Calculations on Ga2Se2S (Cm, #8) with RS-DDH yield a theoretical E_gap of 1.79 eV.